* WReSeS3, nanosheet: TASK electronic DOS in a window of about ±0.4 eV centered on the Fermi energy 0.384 states/eV per atom
* LaLu2TaO7 in Cmcm, No. 63, Nb incorporated on the Ta sublattice (NbTa), 1 in every 4 substituted: HSE06 calculated largest eigenvalue gap in the neighborhood of the Fermi level 4.786 eV, calculated HOMO-LUMO energy gap ΔEHL 4.786 eV
* Y3Rh4In7 in P-1, No. 2, neutral Y-on-Rh antisite defect (YRh) (9-fold site), supercell size: 28 atoms: r2SCAN electronic DOS in a window of about ±0.4 eV centered on the Fermi energy 0.492 states/eV per atom
* ScHf4N4 in I4/m, (001) surface, 9.0 Å film: r2SCAN+D3(BJ)-ATM+SOC (remark: doubtful: it includes the strain energy of another functional's geometry) surface energy 1.87 J m⁻²
* K3Ir2O6 in R-3, No. 148, neutral Ir monovacancy (VIr) (site 1 of 3), supercell size: 44 atoms: r2SCAN mean radial shift ⟨Δr⟩ of the defect's first neighbours (negative if inward) 0.237 Å, maximum atomic displacement in the host lattice 0.306 Å
* Nb4N5 in I4/m, No. 87, (100)-oriented surface, 13.7 Å thick film: HISS+SOC (remark: doubtful: the cell may not be fully relaxed) electron work function 2.96 eV
* BaSrTl4O4 in P2/m, No. 10: r2SCAN+D4 (remark: doubtful: it includes the strain energy of another functional's geometry) formation energy -1.62 eV/atom
* CaF2 (calcium difluoride) in P42/mnm, No. 136: r2SCAN K0 72 GPa [experiment: CaF2 (phase not stated): bulk modulus 85.9 GPa (single crystal, 195 K, from single-crystal elastic constants)]
* PdNi2Al3 in P4/mmm, (110) surface, 10.3 Å film: vdW-DF-cx (remark: doubtful: it includes the strain energy of another functional's geometry) surface energy 1.79 J m⁻²
* RhPoBr in C2/m, No. 12: r2SCAN+rVV10 (remark: doubtful: it includes the strain energy of another functional's geometry) formation energy -0.52 eV/atom
* Ba4SbTe2Cl in I4/mmm, No. 139: HSE06 formation energy -1.93 eV/atom
* In2ZrF6 in C2/m, (010) surface, 3.9 Å film: r2SCAN surface energy 0.20 J m⁻²
* FeCo4Ge in C2/m, No. 12, (100)-oriented surface, 14.9 Å thick film: r2SCAN electron work function 4.26 eV
* LaAg3Al2 in P6/mmm, No. 191, In incorporated on the Al sublattice (InAl), 1 in every 12 substituted: MACE-MPA-0 (machine-learned potential) substitution energy E_sub 0.17 eV
* InSbSe3, sheet: mTASK (remark: doubtful) IP 5.38 eV
* WIr2In in P4/mmm, No. 123: r2SCAN electronic DOS in a window of about ±0.4 eV centered on the Fermi energy 0.451 states/eV per atom